| Crystal | Symmetry | System | Functional | Remark | Result | measured |
|---|---|---|---|---|---|---|
| Tl2ZnF4 | I4/mmm | - | HSE06 | - | computed minimum direct band gap 4.915 eV | - |
| TaInMn₂O₆ | R3, No. 146 | neutral antisite manganese on the indium sublattice, supercell size: 40 atoms, reference: pure elements | PBEsol | - | ΔE_f 0.12 eV | - |
| TiAl5 | C2/m | - | EAM (force field) | - | average volume per atom 16.6 Å3/atom | - |
| KAsF₆ | C2/m, No. 12 | - | r²SCAN | - | effective mass of electrons 0.88 m_e | - |
| Al₃Ni₂Rh | P4/mmm, No. 123 | - | LDA | - | computed E_g 0.00 eV | - |
| Sc₂SbBi | P6₃/mmc, No. 194 | scandium-site cadmium, 1 of 16 replaced | r²SCAN | - | ΔE_sub 2.67 eV | - |
| beta-Cr2N | P-31m | (10-10) surface, 16.3 Å film | HSE12s | - | computed E_g 0.00 eV | bulk Cr2N (P-31m): band gap = 0 eV (metallic, no gap) |
| CuNi(100) surface | Pnma, No. 62 | thickness t = 7.0 Å | HSEsol | doubtful | electron work function 4.43 eV | - |
| Ni4CuAl3 | P4/mmm | (110) surface, 4.1 Å film | r²SCAN | - | computed E_g 0.00 eV | - |
| Ru2RhAl3 | P-3m1 | neutral Al vacancy (next to 2 Rh and 6 Ru), 36-atom cell | r2SCAN+D3(BJ)-ATM | - | D(E) averaged from about 0.4 eV below to about 0.4 eV above E_F 0.641 states/eV per atom | - |
| Rh2AgSi | P4/mmm | (110) surface, 6.1 Å film | r2SCAN+SOC | doubtful: it includes the strain energy of another functional's geometry | surface energy γ 1.66 J/m^2 | - |
| Ti3Mo3Ge2Si | P-62m | (10-10) surface, 12.0 Å film | PBEsol | - | surface energy γ 2.29 J/m^2 | - |
| CuAgSr | I4̄m2, No. 119 | - | PET-MAD-S 1.6 (machine-learned potential) | - | Hill shear modulus 17.76 GPa; Young's modulus E in the Hill approximation 47.50 GPa; C11 65.57 GPa; C12 33.80 GPa; C13 40.56 GPa; C33 82.97 GPa | - |
| SiO₂ | C2/m, No. 12 | oxygen-site arsenic (site 8 of 8), 1 of 24 replaced | PBEsol | doubtful | computed largest eigenvalue gap in the neighborhood of the Fermi level 2.647 eV | undoped SiO2 (amorphous, fused silica): band gap = 9.0 eV (298 K) |
| ScSiGeTaO₈ | I4̄m2, No. 119 | - | mBJ | - | reciprocal of the direction-averaged inverse hole effective mass 3.673 m_e | - |
| GaHf₃N₂ | P6₃/mmc, No. 194 | nitrogen-site phosphorus, 1 of 16 replaced | r²SCAN | - | D(E) averaged from about 0.4 eV below to about 0.4 eV above E_F 0.344 states/eV per atom | - |
| GaHgSbTe(112̄0) surface | R3m, No. 160 | thickness t = 6.6 Å | r²SCAN | - | electron affinity 4.55 eV | - |
| V₁₁Ti₂ | R3̄m, No. 166 | neutral vacant vanadium site (6-fold site), V-rich case, periodic cell with 52 atoms | HSE06 | doubtful: it includes the strain energy of another functional's geometry | ΔE_f 1.24 eV | - |
| Zn₄Cd₂S₅Se | Pm, No. 6 | cadmium-site indium (next to 4 S), 1 of 4 replaced | r²SCAN | - | a-axis lattice constant 6.967 Å; unit-cell edge length b 3.943 Å; cell length c 9.690 Å; average distance from the impurity site to the 4 nearest atoms 2.602 Å; ΔV_atom/V_atom 1.432 % | - |
| NaO(010) surface | Immm, No. 71 | thickness t = 14.5 Å | TASK | - | ionization potential 3.55 eV | - |
| LaLi₃As₂(101̄0) surface | P3̄m1, No. 164 | thickness t = 18.7 Å | HSE06 | - | ionization potential 4.29 eV | - |
| Sn₃PdLa₄ | Pmm2, No. 25 | neutral vacant tin site (site 3 of 3), periodic cell with 32 atoms | r²SCAN | - | average displacement of first-nearest-neighbor atoms away from the defect site -0.041 Å; maximum change in position of a host atom 0.107 Å | - |
| AlPt | - | thin film exposing the (110) face, ~9 Å thick, outermost Al replaced by Ga | LDA | - | computed E_g 0.00 eV | - |
| Na4MoN2O2 | P-1 | F substituting for O (4-fold site), 1 in 8 | PBEsol | - | M_tot per cell 1 Bohr magnetons | - |
| AlZnCa(100) surface | Imm2, No. 44 | thickness t = 9.0 Å | HSE06 | - | electron work function 3.68 eV | - |
| W6PtAl | Pm-3 | - | vdW-DF | - | computed E_g 0.00 eV | - |
| V7Ru | Im-3m | neutral Ru-on-V antisite (next to 8 V), 32-atom cell, Ru-rich | r²SCAN | - | ΔE_f -1.64 eV | - |
| CaRhSiN | P4/nmm | neutral N-on-Si antisite, 32-atom cell | LAK | - | D(E) averaged from about 0.4 eV below to about 0.4 eV above E_F 0.155 states/eV per atom | - |
| Ga₃ZnLa | I4mm, No. 107 | neutral antisite gallium on the zinc sublattice, periodic cell with 25 atoms | PBEsol | - | D(E) averaged from about 0.4 eV below to about 0.4 eV above E_F 0.292 states/eV per atom | - |
| Ga₂Na₂GeS₆ | Fdd2, No. 43 | neutral vacant sulfur site (site 3 of 3), periodic cell with 44 atoms | PBEsol | - | computed largest eigenvalue gap in the neighborhood of the Fermi level 2.247 eV; computed energy of the lowest unoccupied state relative to the highest occupied state 2.247 eV | undoped Ga2Na2GeS6 (orthorhombic, Fdd2): band gap = 3.29 eV |
| PtRu₂Nb | P4/mmm, No. 123 | niobium-site tantalum, 1 of 8 replaced | r2SCAN+rVV10 | - | ΔE_sub -0.23 eV | - |
| AuLaSTe | R3̄m, No. 166 | 2D form, thickness 1 layer | r2SCAN+D3(BJ) | - | cleavage energy E_cl 0.38 J/m^2 | - |